1. SiOCH model surface of methylated a-SiO$_2$ (2.8 Si-CH$_3$/nm², 1.4 OH/nm²), reaction Ru(tmm)(CO)3 → Ru(tmm)(CO)2* + CO (Ru(tmm)(CO)3 = tricarbonyl(trimethylenemethane)ruthenium) at a full inhibitor layer of (dimethylamino)dimethyl(3,3,3-trifluoropropyl)silane (bound by SiMe2(C2H4CF3)(NMe2) + H* → SiC5H10F3* + C2H7N; 0.7 per nm²), 1.45 nm² cell, gas at 10 Pa: transition-state theory on rev-vdW-DF2//r2SCAN+rVV10 (remark: not checked against measurements; one patch of a glass that a learned potential made; the slab may have a lower form; with estimated vibrations) Arrhenius activation energy for reaction from the adsorbed state (250 °C) 1.95 eV, log10 of the rate constant from the adsorbed state in s⁻¹ at 250 °C -5.7, log10(k$_{rev}$/s⁻¹) at 250 °C 12.7, log10 of the reactive sticking coefficient at 250 °C -19.4
2. amorphous Si3N4 with 4.3 NH2 and 4.3 NH per nm², reaction [C2H4S2]H* + MoO2Cl2 → [C2H4S2]MoO2Cl* + HCl at a full inhibitor layer of 1,2-ethanedithiol (bound by ethanedithiol + NH2* → C2H5S2* + NH3; 3.4 per nm²), 1.16 nm² cell, gas at 10 Pa: transition-state theory on rev-vdW-DF2//r2SCAN+rVV10 (remark: not checked against measurements; its edge-sharing tetrahedra may be unusually reactive; one patch of a glass that a learned potential made; the reference layer relaxed to a lower form; the slab has a lower form; with estimated vibrations) Arrhenius activation energy for reaction from the adsorbed state (400 °C) 0.84 eV, log10 of the rate constant from the adsorbed state in s⁻¹ at 400 °C 7.0, log10(k$_{rev}$/s⁻¹) at 400 °C 8.4, log10 of the reactive sticking coefficient at 400 °C -7.3
3. a-Al$_2$O$_3$ (7.2 OH/nm²), reaction O-H* + MoO2Cl2 → O-MoO2Cl* + HCl at a full inhibitor layer of 2,2,6,6-tetramethyl-3,5-heptanedione (enol) (bound by Hthd + OH* → C11H19O2* + H2O; 1.8 per nm²), less one molecule per cell,, 1.11 nm² cell, gas at 10 Pa: transition-state theory on HSE06-D3(BJ)//r2SCAN+rVV10 (remark: not checked against measurements; one patch of a glass that a learned potential made; the slab has a lower form; with estimated vibrations) Arrhenius activation energy for reaction from the adsorbed state (400 °C) 0.74 eV, log10 of the rate constant from the adsorbed state in s⁻¹ at 400 °C 7.7, log10(k$_{rev}$/s⁻¹) at 400 °C 10.1, Arrhenius activation energy for desorption of the gaseous product at 400 °C 0.40 eV, log10 of the desorption rate constant of the gaseous product in s⁻¹ at 400 °C 12.5, log10 of the reactive sticking coefficient at 400 °C 0.0
4. clean W(110), reaction Hf(NMe2)4 → C8H23HfN4* + H* (by C-H scission; Hf(NMe2)4 = tetrakis(dimethylamido)hafnium) at a full inhibitor layer of butylamine (bound by BuNH2 → C4H10N* + ½ H2; 6.1 per nm²), 1.48 nm² cell, gas at 10 Pa: transition-state theory on rev-vdW-DF2//r2SCAN+rVV10 (remark: not checked against measurements; from a constrained structure, not a true saddle; the inhibitors move aside, over an unknown barrier; with estimated vibrations) Arrhenius activation energy for reaction from the adsorbed state (250 °C) 7.08 eV, log10 of the rate constant from the adsorbed state in s⁻¹ at 250 °C -59.7, log10 of the reactive sticking coefficient at 250 °C -74.9
5. clean Ru(0001), reaction Ru(EtCp)2 → C14H17Ru* + H* (by C-H scission; Ru(EtCp)2 = bis(ethylcyclopentadienyl)ruthenium) at a full inhibitor layer of HCOOH (bound by HCOOH → CHO2* + ½ H2; 7.6 per nm²), less one molecule per cell,, 1.57 nm² cell, gas at 10 Pa: transition-state theory on rev-vdW-DF2//r2SCAN+rVV10 (remark: not checked against measurements; an unconfirmed saddle; with estimated vibrations) Arrhenius activation energy for reaction from the adsorbed state (250 °C) 1.21 eV, log10 of the rate constant from the adsorbed state in s⁻¹ at 250 °C 1.1, log10(k$_{rev}$/s⁻¹) at 250 °C 12.7, log10 of the reactive sticking coefficient at 250 °C -11.2
6. bare Cu(111), reaction [CH3S]* + Hf(NMe2)4 → NMe2* + [CH3S]Hf(NMe2)3 (Hf(NMe2)4 = tetrakis(dimethylamido)hafnium) at a full inhibitor layer of methanethiol (bound by MeSH → CH3S* + ½ H2; 6.1 per nm²), less one molecule per cell,, 1.48 nm² cell, gas at 10 Pa: transition-state theory on optB88-vdW//r2SCAN+rVV10 (remark: not checked against measurements; with estimated vibrations) Arrhenius activation energy for reaction from the adsorbed state (250 °C) 0.66 eV, log10 of the rate constant from the adsorbed state in s⁻¹ at 250 °C 6.7, log10(k$_{rev}$/s⁻¹) at 250 °C 9.9, Arrhenius activation energy for desorption of the gaseous product at 250 °C 1.19 eV, log10 of the desorption rate constant of the gaseous product in s⁻¹ at 250 °C 9.5, log10 of the reactive sticking coefficient at 250 °C -11.1